DFT results

Sc4S (#166) by r2SCAN+D3(BJ) → average DOS within approximately ±0.2 eV of the Fermi level 1.211 states/eV per atom
Cu2AgPSe4 (#121) by HISS+SOC → calculated smallest direct gap 1.678 eV